First-principles data

When P on Si's site with added H near the interface of nitrided SiO2 on the polar faces of 4H-SiC (depth 3.3 Å into 4H-SiC measured from interface 1, the (0001) Si face of 4H-SiC facing nitrided SiO2) is calculated with HSE06 (remark: one site in one model; the passivant doesn't stay bonded at the defect; not checked against measurements), the binding energy (positive if bound) relative to a free H atom (charge 0 before and after) is 2.34 eV, the binding energy (positive if bound) relative to a free H atom (Fermi level at mid-gap of 4H-SiC) is 0.75 eV and the binding energy (positive if bound) relative to a free H atom (Fermi level at the CBM of 4H-SiC) is 2.16 eV.
When substitutional C on an O site with added H near the amorphous HfO2/amorphous InGaZnO4 interface (in the amorphous InGaZnO4, 6.1 Å away from interface 1) is calculated with r²SCAN (remark: one site in one model; includes a wider rearrangement of the stack; an unsure charge correction; the passivant doesn't stay bonded at the defect; its depth differs with its charge; not checked against measurements), the binding energy (positive if bound) relative to a free H atom (Fermi level at the VBM of amorphous InGaZnO4) is 4.61 eV, the binding energy (positive if bound) relative to a free H atom (Fermi level at mid-gap of amorphous InGaZnO4) is 3.86 eV and the binding energy (positive if bound) relative to a free H atom (Fermi level at the CBM of amorphous InGaZnO4) is 3.10 eV.
When a V_N–H complex near the Si3N4/polar GaN interface (1.5 Å deep in a-Si3N4 on Ga-face GaN (0001), interface 1) is calculated with HISS (remark: one site in one model; the defect moves or rebonds away from this site; the passivant doesn't stay bonded at the defect; not checked against measurements), the binding energy (positive if bound) relative to a free H atom (charge +1 before and after) is 2.12 eV, the binding energy (positive if bound) relative to a free H atom (charge 0 before and after) is 3.77 eV, the binding energy (positive if bound) relative to a free H atom (Fermi level at the VBM of GaN) is 4.83 eV, the binding energy (positive if bound) relative to a free H atom (Fermi level at mid-gap of GaN) is 2.81 eV and the binding energy (positive if bound) relative to a free H atom (Fermi level at the CBM of GaN) is 2.09 eV.
When P on Si's site with added H near the interface of HfO2/SiO2 on Si0.75Ge0.25(001) strained to Si (7.3 Å into the Si0.75Ge0.25 from interface 1, the upper (001) face of Si0.75Ge0.25 against SiO2) is calculated with HSE06 (remark: one site in one model; not checked against measurements), the binding energy (positive if bound) relative to a free H atom (charge +1 before and after) is 0.59 eV.
We ran HSE06 on V_O + H near the interface of a-HfO2 on a-SiO2 (in the amorphous HfO2, 0.3 Å away from interface 1) (remark: one site in one model; its depth differs with its charge; not checked against measurements) and found that its binding energy (positive if bound) relative to a free H atom (charge -1 before and after) is 3.39 eV and its binding energy (positive if bound) relative to a free H atom (Fermi level at the CBM of amorphous HfO2) is 2.84 eV.